First-principles data

Sn₁₅NbIr₈ (F4̄3m, #216) by r2SCAN => cell parameter a 12.70 Å
PdCu₃Sr₄ (Pm, #6) by LDA (remark: doubtful: it includes the strain energy of another functional's geometry) => energy relative to the composition-weighted average of SrCu and SrPd in their R3̄m forms -36.98 meV atom⁻¹
Co₃Ni (Pm3̄m, #221) by PBEsol+SOC => net magnetic moment μ 1.39 μB per atom
HfZrSn2S8 (I-4m2), neutral Hf interstitial, 24-atom cell, from the pure elements by r2SCAN => E_f -1.07 eV
In₃Au₆Sb₂(001) slab (P2₁/c, #14), 4.9 Å thick film by HISS (remark: doubtful: it includes the strain energy of another functional's geometry) => surface energy per unit area 0.49 J/m²
LaZrSi (P4/nmm), Ta substituting for Zr, 1 in 8 by optPBE-vdW => density of states within about 0.4 eV of the Fermi energy 1.160 states/eV per atom
Nb₃TiCN₃(112̄0) slab (R3m, #160), 7.7 Å thick film by PBEsol => surface energy per unit area 2.78 J/m²
ZrTiC (C2/m), (001) surface, 10.8 Å film by PBEsol => surface energy per unit area 2.50 J/m²
Hf4SnS10 (C2/m), sheet, 2 layers by HSE06+D3 => mean NN distance 2.522 Å, thickness between the outermost atoms 9.128 Å, mean interlayer spacing ⟨d⟩ 6.065 Å
Cu₉Pd₂Pt (P4/mmm, #123), V_Cu (q = 0) defect (site 4 of 4), 48-atom host supercell by r2SCAN => density of states within about 0.4 eV of the Fermi energy 0.385 states/eV per atom
W₂Nb₂S₇Te (P3m1, #156), Ta_W defect (site 2 of 2), 1-in-6 replacement by HSE06+D3(BJ) (remark: doubtful: the cells may differ in a second way, such as a distortion that only some of them made, so their differences needn't come from the stated change) => density of states within about 0.4 eV of the Fermi energy 0.366 states/eV per atom
Sn₂AuNi₂Sb₂(101̄1) slab (R3̄m, #166), 7.3 Å thick film by SG4 => workfunction 4.18 eV